Computed values

When cattierite (cobalt disulphide) is calculated with SCAN, the density of states within about 0.4 eV of the Fermi energy is 0.316 states/eV per atom, the spin polarization near E_F is 99.99 % and the largest atomic spin magnetic moment is 1.073 μB. In experiments on it, the ordered moment is 0.882 μB (pyrite type, single crystal, for Co, 20 K, unpolarised neutron diffraction).
We ran BLYP on the neutral phosphorus self-interstitial (Pᵢ) in tetragonal Y₄P₃Se (I4/mmm) (cell size N_atoms = 32) and found that its density of states within about 0.4 eV of the Fermi energy is 0.261 states/eV per atom.
We ran DFT-PBEsol on indium replacing gallium (In_Ga) in tetragonal Ga₂Rh₃V (P4/mmm) (on 1 of 8 sublattice sites) and found that its density of states within about 0.4 eV of the Fermi energy is 0.605 states/eV per atom.
When monoclinic Tl₃Ag₂NaS₆ (C2/m) is calculated with WC, the density of states within about 0.4 eV of the Fermi energy is 0.315 states/eV per atom.